compound	space group	system	method	remark	result
Ti4RuRh	P4/mmm	-	LDA	-	near-Fermi-level density of states (DOS, window half-width ≈ 0.2 eV) 0.783 states/eV per atom
Fe2Pt3Pd2	C2/m	-	r2SCAN	-	near-Fermi-level density of states (DOS, window half-width ≈ 0.2 eV) 0.840 states/eV per atom; electron spin polarization in an energy window around E_F -46.40 %; max. atomic spin moment m_s 3.370 Bohr magnetons
Pd4Zn3Ag2	Immm	in the Pd4Cd3Ag2 lattice	r2SCAN	-	near-Fermi-level density of states (DOS, window half-width ≈ 0.2 eV) 0.302 states/eV per atom
1T-TiTe2	P-3m1	-3% biaxial strain in the (11-20) plane, other dimensions held	LDA	-	near-Fermi-level density of states (DOS, window half-width ≈ 0.2 eV) 0.496 states/eV per atom; mean Fermi velocity ⟨v_F⟩ 4.306 10⁵ m/s
V2Rh2In	I4/mmm	on the lattice of Ta2Rh2In	HSE12s	-	near-Fermi-level density of states (DOS, window half-width ≈ 0.2 eV) 0.623 states/eV per atom
Ni5LiP	P4/mmm	-	HSE06	doubtful: the cells may be in different spin or electronic states, so their differences needn't come from the stated change	near-Fermi-level density of states (DOS, window half-width ≈ 0.2 eV) 0.301 states/eV per atom; electron spin polarization in an energy window around E_F -20.17 %; max. atomic spin moment m_s 0.934 Bohr magnetons
NiCuAl	Imma	-	HSE06	doubtful: the k-mesh, or the interpolation on it, may be too coarse	near-Fermi-level density of states (DOS, window half-width ≈ 0.2 eV) 0.379 states/eV per atom
In3GaP2Sb2	Pm	-	r2SCAN	-	near-Fermi-level density of states (DOS, window half-width ≈ 0.2 eV) 0.071 states/eV per atom
In4GaP2Sb3	C2	-	PBEsol	-	near-Fermi-level density of states (DOS, window half-width ≈ 0.2 eV) 0.412 states/eV per atom
CoPt2Pd	P4/mmm	-	r2SCAN	-	near-Fermi-level density of states (DOS, window half-width ≈ 0.2 eV) 0.830 states/eV per atom; mean Fermi velocity ⟨v_F⟩ 4.752 10⁵ m/s; electron spin polarization in an energy window around E_F -46.52 %; max. atomic spin moment m_s 2.215 Bohr magnetons
lanthanum antimonide (LaSb)	P4/mmm	-	HSE06	doubtful: it relaxed to a cell whose proportions differ from the given one's by over 8%	near-Fermi-level density of states (DOS, window half-width ≈ 0.2 eV) 0.344 states/eV per atom; mean Fermi velocity ⟨v_F⟩ 5.237 10⁵ m/s
Ru2CuAl6	C2/m	+2.4% uniaxial deformation along [100]	AM05	-	near-Fermi-level density of states (DOS, window half-width ≈ 0.2 eV) 0.218 states/eV per atom
CrMoN2	P4/mmm	-	MGGAC	-	near-Fermi-level density of states (DOS, window half-width ≈ 0.2 eV) 0.727 states/eV per atom; mean Fermi velocity ⟨v_F⟩ 3.945 10⁵ m/s; electron spin polarization in an energy window around E_F 32.71 %; max. atomic spin moment m_s 2.815 Bohr magnetons
Ca3Ga4Si2	C2/m	+1% uniaxial strain along [100]	GAM	-	near-Fermi-level density of states (DOS, window half-width ≈ 0.2 eV) 0.321 states/eV per atom
CrPd3	I4/mmm	(001) plane strained biaxially by -0.8%	PBEsol	-	near-Fermi-level density of states (DOS, window half-width ≈ 0.2 eV) 1.298 states/eV per atom; electron spin polarization in an energy window around E_F 55.06 %; max. atomic spin moment m_s 2.629 Bohr magnetons; E_MCA (positive: easy axis, negative: easy plane) -0.015 meV atom⁻¹; MAE density (easy axis if positive) -0.166 MJ/m³; orbital moment m_orb of the most strongly magnetic element 0.030 Bohr magnetons
YSn2N3	I4/mmm	-	AM05	-	near-Fermi-level density of states (DOS, window half-width ≈ 0.2 eV) 0.295 states/eV per atom
MnRuGe	P63/mmc	-	HSE06	-	near-Fermi-level density of states (DOS, window half-width ≈ 0.2 eV) 0.304 states/eV per atom; electron spin polarization in an energy window around E_F 26.68 %; max. atomic spin moment m_s 3.930 Bohr magnetons
Ca3ZnO	Pm-3m	(110) plane strained biaxially by -2%	r2SCAN	-	near-Fermi-level density of states (DOS, window half-width ≈ 0.2 eV) 0.571 states/eV per atom; strain energy 6.337 meV atom⁻¹; mean in-plane normal stress in the tension-positive convention -2.371 GPa
Zr4NbCN4	R3m	-	r2SCAN+rVV10	doubtful: the k-mesh, or the interpolation on it, may be too coarse	near-Fermi-level density of states (DOS, window half-width ≈ 0.2 eV) 0.315 states/eV per atom
Cd3SnTe4	Pm-3m	-	r2SCAN	-	near-Fermi-level density of states (DOS, window half-width ≈ 0.2 eV) 0.174 states/eV per atom
Pt8Cu	I4/mmm	-	PBEsol	-	near-Fermi-level density of states (DOS, window half-width ≈ 0.2 eV) 1.288 states/eV per atom; shear modulus (VRH average) 85.67 GPa; E_VRH 232.9 GPa; C11 401.9 GPa; C12 192.2 GPa; C13 235.7 GPa
Y3Ni2MnAl3	P-62m	(0001) plane strained biaxially by -2.25%	MS-B86bl	-	near-Fermi-level density of states (DOS, window half-width ≈ 0.2 eV) 0.626 states/eV per atom; electron spin polarization in an energy window around E_F 13.75 %; max. atomic spin moment m_s 3.078 Bohr magnetons
ZrW2CrN2	P4mm	-	r2SCAN+rVV10	-	near-Fermi-level density of states (DOS, window half-width ≈ 0.2 eV) 0.355 states/eV per atom
WFe3Si2	P4/mmm	at 3 GPa	r2SCAN+rVV10	-	near-Fermi-level density of states (DOS, window half-width ≈ 0.2 eV) 0.398 states/eV per atom
Pd2NiSn4	R-3m	-	rMS-RPBEl	-	near-Fermi-level density of states (DOS, window half-width ≈ 0.2 eV) 0.362 states/eV per atom
Ru2BiO6	P-31m	(0001) plane strained biaxially by +2%	PBEsol	doubtful: the average over energy may be far from the value at the Fermi level itself, and can even change the other way	near-Fermi-level density of states (DOS, window half-width ≈ 0.2 eV) 0.751 states/eV per atom
AgCu2I4	P-42m	-1% biaxial strain in the (110) plane	optB86b-vdW	-	near-Fermi-level density of states (DOS, window half-width ≈ 0.2 eV) 0.764 states/eV per atom
TaAg8	I4/mmm	at 8 GPa	PBEsol	-	near-Fermi-level density of states (DOS, window half-width ≈ 0.2 eV) 0.381 states/eV per atom
Au3Ge	Imm2	-	rMS-RPBEl	-	near-Fermi-level density of states (DOS, window half-width ≈ 0.2 eV) 0.357 states/eV per atom; mean Fermi velocity ⟨v_F⟩ 7.789 10⁵ m/s; total energy with respect to the Pmmn structure -0.41 meV atom⁻¹
Sr3BiO6	R-3	-	BLYP	-	near-Fermi-level density of states (DOS, window half-width ≈ 0.2 eV) 1.332 states/eV per atom
AlAuB4	P6/mmm	at 9 GPa	r2SCAN	-	near-Fermi-level density of states (DOS, window half-width ≈ 0.2 eV) 0.126 states/eV per atom
Cu3Se2	R32	pressure: 16 GPa	OFR2	-	near-Fermi-level density of states (DOS, window half-width ≈ 0.2 eV) 0.774 states/eV per atom